Compound & System & Theory & Remark & Core-level Sn 3d5/2 binding-energy shift (relative to Sn bonded to 4 N in gaseous Sn(NMe2)4) [eV] \\
\hline
(101) face of alpha-cristobalite SiO2 carrying 4.9 hydroxyls per square nanometre as single silanols & Sn atom (in C4H13N2OSn; bonded to O and 2 N, and to O of the surface) of the adsorbed product of the step O-Sn(NMe2)3* + H2O → O-Sn(NMe2)2(OH)* + HNMe2 (earlier: Sn(NMe2)4 binds at O-H and loses NMe2 as HNMe2), areal coverage of 0.61 per square nanometer & HSE06 ΔSCF on r2SCAN+rVV10 geometries & not checked against measurements; the product may have lower forms & 1.37 \\